First-principles data

LaAg4F12 (space group Im-3)
functional: r2SCAN
computed band gap: 0.00 eV